Simulation summary

Q: What does r²SCAN on r²SCAN+rVV10 geometries give for an F atom (bonded to Mo; F-Mo 1.85 Å; one of 3 alike) of intact adsorbed MoF6 on hydroxylated monoclinic HfO2(001), with 7.6 bridging OH per nm² (coverage 0.95 per nm²) (remark: at best metastable, as a reacted form is lower; less sure, as electrons probably drifted into a level that the hole pulls down)?
A: The final-state Bader charge of F, including the core-hole charge is 0.06 e and the Bader electron gain ΔN of the adsorbate in response to core ionization (overestimates the transferred charge) is 0.35.